DFT results

tetragonal Ru2Al3 [I4/mmm], vacancy-assisted Cr migration, substituting for Al, as a complex with a vacant Al site
functional: optB86b-vdW on r²SCAN geometries
remark: the same calculation in r2SCAN missed its lab check; an upper bound
extrinsic diffusion activation energy (fixed vacancy concentration): 0.56 eV

cubic RuTi [Pm-3m], vacancy-assisted Y migration, substituting for Ti, as a complex with a vacant Ti site
functional: PBEsol on r²SCAN geometries
remark: the same calculation in r2SCAN missed its lab check; an upper bound
extrinsic diffusion activation energy (fixed vacancy concentration): 2.47 eV

hexagonal HfB2 [P6/mmm], vacancy-assisted Cr migration, substituting for Hf, as a complex with a vacant Hf site
functional: r²SCAN
remark: this method missed its lab check; may not be converged with the cell's size
extrinsic diffusion activation energy (fixed vacancy concentration): 5.49 eV

cubic NiSi2 [Fm-3m], vacancy-assisted Sb migration, substituting for Si, as a complex with a vacant Si site
functional: r²SCAN
remark: this method missed its lab check; an upper bound
extrinsic diffusion activation energy (fixed vacancy concentration): 0.82 eV